gaseous HNEtMe⁺, doublet, cation of: ethylmethylamine by ωB97X-D3(BJ) → Hirshfeld spin population on the CH2 group 0.16, Hirshfeld spin population on the NH group 0.70